Q: What does r2SCAN+rVV10 with HSE06 band edges give for 1L-WTeS/1L-HfS2 (remark: this method failed a lab check: barrier for holes)?
A: The hole barrier from the lower sheet into the upper is -0.828 eV.

Q: What does r2SCAN+rVV10 with HSE06 band edges give for HfNBr on GaSe (remark: this method failed a lab check: barrier for holes)?
A: The hole barrier from the lower sheet into the upper is 0.665 eV.

Q: What does r2SCAN+rVV10 with HSE06 band edges give for 1L-InOBr/1L-Bi2Se3 (remark: this method failed a lab check: barrier for holes)?
A: The hole barrier from the lower sheet into the upper is 1.61 eV.

Q: What does r2SCAN+rVV10 with HSE06 band edges give for MoS2 on PbFI (remark: this method failed a lab check: barrier for holes)?
A: The hole barrier from the lower sheet into the upper is -0.754 eV.

Task: estimate the r2SCAN+rVV10 with HSE06 band edges result for TeO2 on HfSe3 (remark: this method failed a lab check: barrier for holes).
Answer: hole barrier from the lower sheet into the upper 0.908 eV

Q: What does r2SCAN+rVV10 with HSE06 band edges give for 1L-WS2/1L-HfS2 (remark: this method failed a lab check: barrier for holes)?
A: The hole barrier from the lower sheet into the upper is -1.02 eV.

Task: estimate the r2SCAN+rVV10 with HSE06 band edges result for 1L-GaS/1L-SnSe2 (remark: this method failed a lab check: barrier for holes).
Answer: hole barrier from the lower sheet into the upper 0.324 eV

Task: estimate the r2SCAN+rVV10 with HSE06 band edges result for 1L-BiOCl/1L-MgAl2S4 (remark: this method failed a lab check: barrier for holes).
Answer: hole barrier from the lower sheet into the upper 2.28 eV

Q: What does r2SCAN+rVV10 with HSE06 band edges give for ZrNCl on phosphorene (remark: this method failed a lab check: barrier for holes)?
A: The hole barrier from the lower sheet into the upper is 2.03 eV.

Task: estimate the r2SCAN+rVV10 with HSE06 band edges result for 1L-In2Se3-oct/1L-WTe2 (remark: unreliable, as it has next to no gap; this method failed a lab check: barrier for holes).
Answer: hole barrier from the lower sheet into the upper 1.42 eV

Q: What does r2SCAN+rVV10 with HSE06 band edges give for 1L-PbO/1L-GaS (remark: this method failed a lab check: barrier for holes)?
A: The hole barrier from the lower sheet into the upper is -1.46 eV.

Task: estimate the r2SCAN+rVV10 with HSE06 band edges result for 1L-CaI2/1L-CdPSe3 (remark: this method failed a lab check: barrier for holes).
Answer: hole barrier from the lower sheet into the upper 0.860 eV

Q: What does r2SCAN+rVV10 with HSE06 band edges give for 1L-BN/1L-ZrS3 (remark: this method failed a lab check: barrier for holes)?
A: The hole barrier from the lower sheet into the upper is 0.0561 eV.

Q: What does r2SCAN+rVV10 with HSE06 band edges give for SnSe2 on ZrS2 (remark: this method failed a lab check: barrier for holes)?
A: The hole barrier from the lower sheet into the upper is -0.456 eV.

Q: What does r2SCAN+rVV10 with HSE06 band edges give for 1L-MoSi2N4/1L-MgAl2S4 (remark: this method failed a lab check: barrier for holes)?
A: The hole barrier from the lower sheet into the upper is 0.0578 eV.

Task: estimate the r2SCAN+rVV10 with HSE06 band edges result for MgAl2Se4 on MoSeS (remark: this method failed a lab check: barrier for holes).
Answer: hole barrier from the lower sheet into the upper -0.901 eV